PbSn₃SeS₃ in #38; HSE06 (remark: doubtful: it includes the strain energy of another functional's geometry); mixing enthalpy with respect to Cmmm PbSn₃Se₄ and Cmmm PbSn₃S₄ -5.536 meV/atom